Calculated properties

Within HSE06-D3(BJ)//r2SCAN+rVV10, Mo(CO)6 adsorbed on a full inhibitor layer of ethanol (bound by EtOH + OH* → C2H5O* + H2O; 5.4 per nm²) on amorphous Al2O3 with 7.2×10¹⁴ OH/cm² (supercell area of 1.11 nm²) (remark: not checked against measurements; one patch of a glass that a learned potential made; the slab has a lower form) is found to have a ΔE_ads for the molecularly adsorbed state (negative = stable) of -0.60 eV.

MoOF4 adsorbed on TiN(111), with a full layer of O in the places of the next N, and H on one O in three (0.93 nm² cell) was studied in rev-vdW-DF2//r2SCAN+rVV10 (remark: not checked against measurements; crowded by its periodic images; the adsorbed molecule is an ion), where its ΔE_ads for the molecularly adsorbed state (negative = stable) equals -1.37 eV.

Within ωB97M-V//r2SCAN+rVV10, SiHCl3 adsorbed on Si(110), with one H on each top Si atom (1.25 nm² cell) (remark: not checked against measurements) is found to have a ΔE_ads for the molecularly adsorbed state (negative = stable) of -0.36 eV.

Within rev-vdW-DF2//r2SCAN+rVV10, H2O adsorbed on a full inhibitor layer of trimethoxy(propyl)silane (bound by Si(nPr)(OMe)3 → SiC5H13O2* + CH2O* + ½ H2; 2.0 per nm²) on pristine W(110) (supercell area of 1.48 nm²) (remark: r2SCAN+rVV10 missed its lab check on layers' densities and losses; the reference surface relaxed to a lower form) is found to have a ΔE_ads for the molecularly adsorbed state (negative = stable) of -0.30 eV.

Within r2SCAN+rVV10, tetrakis(dimethylamido)hafnium adsorbed on a full inhibitor layer of (dimethylamino)trimethylsilane (bound by SiMe3(NMe2) → SiC5H14N* + ½ H2; 1.9 per nm²), less one molecule per cell, on bare Ru(0001) (1.57 nm² cell) (remark: not checked against measurements) is found to have a ΔE_ads for the molecularly adsorbed state (negative = stable) of -2.22 eV.

H2 adsorbed on a full inhibitor layer of pivalic acid (bound by tBuCOOH + OH* → C5H9O2* + H2O; 2.8 per nm²) on amorphous SiO2 with 4.1×10¹⁴ OH/cm² (supercell area of 1.45 nm²) was studied in r2SCAN+rVV10 (remark: this method missed its lab check on layers' densities and losses; one patch of a glass that a learned potential made; the slab has a lower form), where its ΔE_ads for the molecularly adsorbed state (negative = stable) equals -0.11 eV.

Within HSE06-D3(BJ)//r2SCAN+rVV10, bis(2,4-dimethylpentadienyl)ruthenium adsorbed on a full inhibitor layer of acetylacetone (enol) (bound by Hacac + NH2* → C5H7O2* + NH3; 3.4 per nm²), less one molecule per cell, on amorphous Si3N4, surface groups: 4.3 NH2/nm² + 4.3 NH/nm² (supercell area of 1.16 nm²) (remark: not checked against measurements; one patch of a glass that a learned potential made; the slab has a lower form) is found to have a ΔE_ads for the molecularly adsorbed state (negative = stable) of -0.81 eV.

MoO2Br2 adsorbed on Cu2O(100) surface bearing 5.6 bridging OH groups per nm², representing the native oxide of copper (supercell area of 1.43 nm²) was studied in optB88-vdW//r2SCAN+rVV10 (remark: not checked against measurements; an electron probably moves on adsorption; its electronic state is in doubt), where its ΔE_ads for the molecularly adsorbed state (negative = stable) equals -1.09 eV.

Within optB88-vdW//r2SCAN+rVV10, tricarbonyl(trimethylenemethane)ruthenium adsorbed on a full inhibitor layer of butylphosphonic acid (bound by BuPO3H2 + OH* → PC4H10O3* + H2O; 3.3 per nm²), less one molecule per cell, on amorphous HfO2 with 6.7 OH per nm² (1.19 nm² cell) (remark: not checked against measurements; one patch of a glass that a learned potential made) is found to have a ΔE_ads for the molecularly adsorbed state (negative = stable) of -1.00 eV.

Within rev-vdW-DF2//r2SCAN+rVV10, Mo(CO)6 adsorbed on a full inhibitor layer of butylamine (bound by BuNH2 → C4H10N* + ½ H2; 5.9 per nm²) on bare Mo(110) (1.54 nm² cell) (remark: not checked against measurements) is found to have a ΔE_ads for the molecularly adsorbed state (negative = stable) of -0.31 eV.

H2O adsorbed on a full inhibitor layer of acetic acid (bound by AcOH + OH* → C2H3O2* + H2O; 4.5 per nm²) on hydroxylated (-111) surface of monoclinic ZrO2, with 4.5 bridging OH groups per nm² (supercell area of 1.33 nm²) was studied in ωB97M-V//r2SCAN+rVV10 (remark: r2SCAN+rVV10 missed its lab check on layers' densities and losses), where its ΔE_ads for the molecularly adsorbed state (negative = stable) equals -1.24 eV.

Within rev-vdW-DF2//r2SCAN+rVV10, trichloro(cyclopentadienyl)hafnium adsorbed on a full inhibitor layer of acetylacetone (enol) (bound by Hacac → C5H7O2* + ½ H2; 2.7 per nm²), less one molecule per cell, on bare Cu(111) (1.48 nm² cell) (remark: not checked against measurements; the inhibitors move aside, over an unknown barrier) is found to have a ΔE_ads for the molecularly adsorbed state (negative = stable) of -0.67 eV.